formula  method  remark  result
P4/mbm Hf3Ge2(100) on R-3m MoB2(10-11), fit 3  r2SCAN+rVV10  -  ideal work of separation (W_sep) 4.17 J/m^2; closest atomic contact across the interface 2.17 Å; work function of the film minus that of the substrate -1.61 eV
Fd-3m NdPt2(111) on P63/mmc Er(0001)  r2SCAN+rVV10  -  ideal work of separation (W_sep) 3.21 J/m^2; closest atomic contact across the interface 2.67 Å; work function of the film minus that of the substrate 0.643 eV
I-42d CuAlS2(110) on I41/amd TiO2(101)  r2SCAN+rVV10  -  ideal work of separation (W_sep) 1.24 J/m^2; closest atomic contact across the interface 1.77 Å; potential step due to the interface dipole 0.326 eV
Sr2Ru3O10(10-1) deposited on fcc Co(100)  r2SCAN+rVV10  -  ideal work of separation (W_sep) 3.33 J/m^2; closest atomic contact across the interface 1.87 Å; work function of the film minus that of the substrate 0.876 eV
Cu(110) deposited on triclinic HfZrO4(001) [baddeleyite (001)], lattice match 2  r2SCAN+rVV10  this method failed a lab check: work of separation  ideal work of separation (W_sep) 1.24 J/m^2
tetragonal HfO2(001) deposited on cubic CdS(100), lattice match 2  r2SCAN+rVV10  -  ideal work of separation (W_sep) 1.16 J/m^2; closest atomic contact across the interface 2.24 Å; potential step due to the interface dipole -0.972 eV
Sc2O3(100) deposited on tetragonal HfO2(001), lattice match 2  r2SCAN+rVV10  -  ideal work of separation (W_sep) 1.83 J/m^2; closest atomic contact across the interface 2.10 Å; potential step due to the interface dipole -0.386 eV
ScRh3(111) deposited on Ru(0001)  r2SCAN+rVV10  -  ideal work of separation (W_sep) 5.27 J/m^2; closest atomic contact across the interface 2.62 Å; work function of the film minus that of the substrate -0.777 eV
Ti(0001) deposited on TiN(100), lattice match 2  r2SCAN+rVV10  -  ideal work of separation (W_sep) 3.34 J/m^2; closest atomic contact across the interface 2.05 Å; work function of the film minus that of the substrate 1.83 eV
PrMg2(111) deposited on Ru(0001)  r2SCAN+rVV10  -  ideal work of separation (W_sep) 3.37 J/m^2; closest atomic contact across the interface 2.55 Å; work function of the film minus that of the substrate -1.88 eV
Fm-3m SrS(100) on Fm-3m LaP(100)  r2SCAN+rVV10  -  ideal work of separation (W_sep) 1.30 J/m^2; closest atomic contact across the interface 3.01 Å; potential step due to the interface dipole -0.785 eV
Fm-3m Al(100) on C2/m Ni3Sn4(001)  r2SCAN+rVV10  -  ideal work of separation (W_sep) 2.22 J/m^2; closest atomic contact across the interface 2.49 Å; work function of the film minus that of the substrate 0.0220 eV
Fm-3m RbF(100) on P4/nmm BaHfN2(001)  r2SCAN+rVV10  -  ideal work of separation (W_sep) 0.841 J/m^2; closest atomic contact across the interface 2.67 Å; potential step due to the interface dipole -0.702 eV
I41/amd HfSiO4(110) on C2/m MgV2O6(001)  r2SCAN+rVV10  -  ideal work of separation (W_sep) 1.07 J/m^2; closest atomic contact across the interface 1.77 Å; potential step due to the interface dipole 1.36 eV
Pnma YFeO3(100) on Fm-3m CeO2(110)  r2SCAN+rVV10  -  ideal work of separation (W_sep) 1.52 J/m^2; closest atomic contact across the interface 2.17 Å; potential step due to the interface dipole 0.535 eV
film of Pb(001) on B2O3(01−11)  r2SCAN+rVV10  this method failed a lab check: a work of adhesion's change between two substrates  separation work 0.220 J/m^2; metal–substrate work of adhesion Wa (not exceeding 2σ_metal) 0.216 J/m^2; contact angle 123 degrees
ScAl3(100) deposited on Mo2B(211)  r2SCAN+rVV10  -  ideal work of separation (W_sep) 3.99 J/m^2; closest atomic contact across the interface 2.20 Å; work function of the film minus that of the substrate -0.388 eV
Sn(101) deposited on PbTi3O7(001)  r2SCAN+rVV10  this method failed a lab check: work of separation  ideal work of separation (W_sep) 0.603 J/m^2
Ag(110) deposited on GaAs(110)  r2SCAN+rVV10  this method failed a lab check: work of separation  ideal work of separation (W_sep) 1.14 J/m^2
P4/nmm ThOTe(001) on F-43m BN(100)  r2SCAN+rVV10  -  ideal work of separation (W_sep) 0.337 J/m^2; closest atomic contact across the interface 3.16 Å; potential step due to the interface dipole -0.169 eV
Pm-3m YMg(100) on P-62m Pd2Ge(10-10)  r2SCAN+rVV10  -  ideal work of separation (W_sep) 3.59 J/m^2; closest atomic contact across the interface 2.74 Å; work function of the film minus that of the substrate -1.63 eV
Fm-3m Al(100) on I41/a BaMoO4(001)  r2SCAN+rVV10  this method failed a lab check: work of separation  ideal work of separation (W_sep) 0.707 J/m^2
GeSe(100) deposited on MgS(100)  r2SCAN+rVV10  -  ideal work of separation (W_sep) 0.385 J/m^2; closest atomic contact across the interface 3.05 Å; potential step due to the interface dipole 0.160 eV
1T'-MoTe2(001) deposited on NbGa3(101)  r2SCAN+rVV10  -  ideal work of separation (W_sep) 1.04 J/m^2; closest atomic contact across the interface 2.69 Å; work function of the film minus that of the substrate 0.189 eV
P63/mmc MnAs(10-10) on P-62m CaP(10-10)  r2SCAN+rVV10  this method failed a lab check: work of separation  ideal work of separation (W_sep) 1.30 J/m^2
Fd-3m ZrW2(111) on I4/mcm CuAl2(110)  r2SCAN+rVV10  -  ideal work of separation (W_sep) 4.58 J/m^2; closest atomic contact across the interface 2.58 Å; work function of the film minus that of the substrate 0.379 eV
PtP2(110) deposited on LaFeO3(100)  r2SCAN+rVV10  -  ideal work of separation (W_sep) 1.48 J/m^2; closest atomic contact across the interface 2.13 Å; potential step due to the interface dipole 0.936 eV
Ta2C(01-11) deposited on Ir2P(110), lattice match 4  r2SCAN+rVV10  -  ideal work of separation (W_sep) 3.90 J/m^2; closest atomic contact across the interface 2.20 Å; work function of the film minus that of the substrate -0.561 eV
I4/mmm In(101) on P63/mmc Ru(10-10), fit 3  r2SCAN+rVV10  -  ideal work of separation (W_sep) 3.08 J/m^2; closest atomic contact across the interface 2.62 Å; work function of the film minus that of the substrate -0.929 eV
Al(100) deposited on YGe3(010)  r2SCAN+rVV10  -  ideal work of separation (W_sep) 2.18 J/m^2; closest atomic contact across the interface 3.16 Å; work function of the film minus that of the substrate 1.51 eV
Mo3Ga(100) deposited on TiN(100)  r2SCAN+rVV10  -  ideal work of separation (W_sep) 2.51 J/m^2; closest atomic contact across the interface 2.04 Å; work function of the film minus that of the substrate 1.29 eV
MnAs(10-10) deposited on CuInS2(110)  r2SCAN+rVV10  this method failed a lab check: work of separation  ideal work of separation (W_sep) 0.956 J/m^2